According to PBEsol, the band of the O-H stretch of weakly hydrogen-bonded OH bonded to Si (the lower in wavenumber of 2 such; 2 modes per cell) at the reacting site before the step O-SiMe3* + Sn(NMe2)4 → O-Sn(NMe2)3* + SiMe3(NMe2) (earlier: SiMe3(NMe2) binds at O-H and loses NMe2 as HNMe2) on α-cristobalite SiO2(101) with 4.9 single silanols per nm² (1.6 nm² cell) has a mean length of the stretching bonds of 0.984 Å.
According to r2SCAN+rVV10, the band of the symmetric Mo-C stretch of CH3 bonded to three Mo (one mode per cell) at the reacting site after the step AlMe2(OiPr) → AlMe(OiPr)* + Me* on bare Mo(110) surface (simulation cell of 1.1 nm²) (remark: the product may have lower forms) has a mean length of the stretching bonds of 2.350 Å and a Cartesian force constant between the bond's two atoms (along the bond) of 3.6 eV/Å².
According to PBEsol, the band of the C-O stretch of CO bonded to Ru (one mode per cell) at the reacting site after the step Ni(CO)4 → Ni(CO)3* + CO* on bare Ru(0001) (1.0 nm² cell) (remark: the product may have lower forms) has a mean length of the stretching bonds of 1.159 Å.
At the rev-vdW-DF2 level, the band of the antisymmetric Si-C stretch of C bonded to four Si (mixed with the rock of SiH2 bonded to C and Cl; the higher in wavenumber of 2 such; one mode per cell) at the reacting site after the step SiH2Cl2(g) → SiH2Cl* + Cl* (at the two atoms of one dimer (bare Si and bare C)) on Si(001)-2×1 with all other surface sites capped by H (simulation cell of 2.4 nm²) (remark: the product may have lower forms) shows a mean length of the stretching bonds of 1.994 Å.
At the PBEsol level, the band of the Si-O stretch of O bonded to three Hf and Si (mixed with the bend of OH bonded to two Hf; 2 modes per cell) at the reacting site after the step O-H* + Si2Cl6 → O-Si(SiCl3)Cl2* + HCl (SiCl3 = trichlorosilyl) on hydroxylated m-HfO2(-111) with 2.3 terminal and 2.3 bridging OH groups per nm² (simulation cell of 1.3 nm²) (remark: the product may have lower forms) shows a mean length of the stretching bonds of 1.773 Å.
According to PBEsol, the band of the Hf-O stretch of O bonded to Hf and Si (mixed with the motion of the slab's own bonds; one mode per cell) at the reacting site after the step O-H* + Hf(NMe2)4 → O-Hf(NMe2)3* + HNMe2 on Si0.5Ge0.5(100), with OH on each dimer's Si and H on its Ge, on alternate sides of the row (1.2 nm² cell) (remark: one random arrangement of the alloy; the product may have lower forms) has a mean length of the stretching bonds of 1.988 Å.
At the rev-vdW-DF2 level, the band of the Al-N stretch of NH2 bonded to Al (the higher in wavenumber of 2 such; one mode per cell) at the reacting site before the step N-H* + HfCl4 → N-HfCl3* + HCl on AlN(10-10) passivated with one NH2 group on every outermost Al and one H atom on every outermost N (simulation cell of 0.9 nm²) shows a mean length of the stretching bonds of 1.844 Å.
At the r2SCAN+rVV10 level, the band of the antisymmetric Rh-N stretch of NH2 bonded to two Rh (2 modes per cell) at the reacting site after the step N2H4 → NH2* + NH2* (N2H4 dissociates at its N-N bond) on bare Rh(111) (1.0 nm² cell) (remark: the product may have lower forms) shows a mean length of the stretching bonds of 2.059 Å and a Cartesian force constant between the bond's two atoms (along the bond) of 7.7 eV/Å².
At the PBEsol level, the band of the antisymmetric C-H stretch of CH3 bonded to Si (2 modes per cell) at the reacting site after the step SiH3CH3(g) → SiH2CH3* + H* (at the two atoms of one dimer (bare Ge and bare Ge)) on clean Ge(001)-2×1 (2.6 nm² cell) (remark: the product may have lower forms) shows a mean length of the stretching bonds of 1.103 Å.
According to rev-vdW-DF2, the band of the Si-O stretch of OH bonded to Si (mixed with the bend of OH bonded to two Zn; one mode per cell) at the reacting site after the step O-SiH2(NEt2)* + H2O → O-SiH2(OH)* + HNEt2 (earlier: SiH2(NEt2)2 binds at O-H and loses NEt2 as HNEt2) on amorphous InGaZnO4 slab bearing 6.9 OH per square nanometer of surface (simulation cell of 1.2 nm²) (remark: one small patch, and a learned potential made the glass; the product may have lower forms) has a mean length of the stretching bonds of 1.644 Å.
According to PBEsol, the band of the Zn-C stretch of CH3 bonded to Zn (one mode per cell) at the reacting site after the step Zn(CH3)2(g) + H* → ZnCH3* + CH4(g) (at a surface P atom; with one H on each dimer) on In0.5Ga0.5P(001)-(2×2):H (simulation cell of 1.3 nm²) (remark: the product may have lower forms) has a mean length of the stretching bonds of 1.910 Å.
According to r2SCAN+rVV10, the band of the symmetric N-C stretch of CH3 bonded to N (the lower in wavenumber of 2 such; one mode per cell) at the reacting site after the step N-H* + Hf(NMe2)4 → N-Hf(NMe2)3* + HNMe2 on amorphous Si3N4 with 4.3 NH2 and 4.3 NH per nm² (1.2 nm² cell) (remark: one small patch, and a learned potential made the glass; the product may have lower forms) has a mean length of the stretching bonds of 1.480 Å and a Cartesian force constant between the bond's two atoms (along the bond) of 17.1 eV/Å².